Calculated properties

DFT-PBE gives Ru2TaTi [Fm-3m, no. 225] (P = 12 GPa) a wavenumber of the lowest-lying optical phonon at the Brillouin zone centre (negative if imaginary) of 177.2 1/cm.